Simulation summary

rVV10 predicts that C12H10N2Te2 (space group P1) has a formation energy per atom of 0.0 eV atom⁻¹.
MACE-MPA-0 (machine-learned potential) gives Ca2Mg2SiGe (space group No. 26) (remark: without LO-TO splitting) a highest Γ-point phonon frequency of 263 cm⁻¹.
rVV10 gives W2NbSe4Te2 (space group No. 156) a formation energy per atom of -0.4 eV atom⁻¹.
r2SCAN+D3(BJ) gives Sn2TeSe6 (space group No. 162) a calculated electronic band gap of 0.5 eV.
B3PW91 predicts that C12H18Cd2Cl4N6S2 (space group P-1) has a calculated minimum direct band gap of 4.724 eV.
DFT-r2SCAN predicts that WNiCu (space group No. 65) has an average volume per atom of 13 Å³/atom.
HSE06+D3 gives C8H8N4O2 (space group No. 14) (at 0.5 GPa) a calculated electronic band gap of 5.6 eV.
rev-vdW-DF2 gives N (space group No. 71) (at 1.5 GPa) (remark: doubtful: two programs disagree under rev-vdW-DF2) a me* of 1.64 m₀.
PET-MAD-S 1.6 (machine-learned potential) predicts that Ba5SrLa2Zn8 (space group No. 139) has a formation energy per atom of -0.2 eV atom⁻¹.
r2SCAN-L predicts that Fe2CoAl2Ga2 (space group No. 69) (under biaxial strain of -4.5% in the (001) plane, other dimensions fixed) has a DOS near EF (about ±0.2 eV) of 0.375 states/eV per atom.
DFT-PBEsol gives Sr6In2O (space group No. 225) an average volume per atom of 33 Å³/atom.
DFT-HSE06 gives W2GaC (space group No. 194) a DOS near EF (about ±0.2 eV) of 0.412 states/eV per atom, a Voigt–Reuss–Hill shear modulus of 108.0 GPa, an isotropic Young's modulus in the Voigt–Reuss–Hill (VRH) scheme of 280.3 GPa, a C11 of 347.7 GPa, a C12 of 121.8 GPa and a C13 of 204.1 GPa.
DFT (LDA) predicts that Cd3Pb2Se3TeS (space group No. 8) (remark: doubtful: it includes the strain energy of another functional's geometry) has a formation energy per atom of -0.4 eV atom⁻¹.
DFT-HSE06 predicts that MoCo4Al5 (space group No. 123) (-3% biaxial strain parallel to (100)) has a calculated electronic band gap of 0.0 eV.
PET-OMat-S (machine-learned potential) gives Ba3CaTa4Ir4 (space group No. 107) (+1.6% uniaxial strain parallel to [100]) an average volume per atom of 28 Å³/atom.
AM05 predicts that AgHg5Cu (space group No. 107) has a DOS near EF (about ±0.2 eV) of 0.311 states/eV per atom.